Calculated properties

Co monomer on Ir(100) | r²SCAN+rVV10 | closest Ir separation at the diffusion saddle point (lowest-barrier hop) 2.34 angstrom | height h at the TS of the most favorable hop, above the top atom of the clean surface 1.88 angstrom | net Bader charge at the saddle point of the lowest-energy hopping path 0.48 e | abs(μ_spin) on the adatom (Hirshfeld, easiest-hop saddle) 2.23 Bohr magnetons
single Cu adatom on a single pseudomorphic layer of Ir on Rh(111) | DFT (PBEsol) (remark: the added element's arrangement is assumed) | nearest-neighbour distance to Ir at the preferred adsorption site 2.48 angstrom | Δz from the clean surface's topmost atom, at the most stable binding site 1.94 angstrom | Bader charge at the lowest-energy site 0.28 e | unsigned Hirshfeld spin moment of the adatom in its ground-state adsorption site 0.00 Bohr magnetons | ΔE(hcp − fcc) 0.022 eV